With PET-MAD-S 1.6 (machine-learned potential), we obtain for Ga replacing Ge (site 3 of 3) in Ca<sub>5</sub>Ge<sub>3</sub>O (Fmmm) (substituted fraction x = 1/12) a ΔE<sub>sub</sub> of 0.39 eV.
With HSE06, we obtain for the (010) LaN<sub>2</sub> surface (C2/c) (d<sub>slab</sub> = 6.1 Å) a density of states within about 0.2 eV of the Fermi energy of 0.170 states/eV per atom.
With r²SCAN+SOC, we obtain for SrZn<sub>2</sub>GeSi (I4mm) (remark: doubtful: it includes the strain energy of another functional's geometry) a ΔH<sub>f</sub> of -0.39 eV atom⁻¹.
Calculations on the (111) RhO<sub>2</sub> surface (Pa-3) (d<sub>slab</sub> = 8.3 Å) with r2SCAN yield a mean NN distance of 1.945 angstrom, an extent of the slab's atomic coordinates along the surface normal of 7.472 angstrom and a shortest interatomic distance of 1.905 angstrom.
Calculations on BaSrGe<sub>2</sub>N<sub>4</sub> (I-4) with MACE-MPA-0 (machine-learned potential) yield a ΔH<sub>f</sub> of -0.53 eV atom⁻¹.
Calculations on the (10-10) Sc<sub>3</sub>MnAl<sub>3</sub>Si<sub>2</sub> surface (P-62m) (d<sub>slab</sub> = 17.1 Å) with HSE06 (remark: not the ground state) yield a magnetic moment of 0.32 μ_B/atom.
Calculations on BaVF<sub>6</sub> (R-3m) with HSE06 yield a calculated energy gap of 3.25 eV.
With r2SCAN, we obtain for Pd substituting for Al in Nb2AlC MAX phase (P63/mmc) (1 in 8) (remark: doubtful) a ΔE<sub>sub</sub> of 0.90 eV.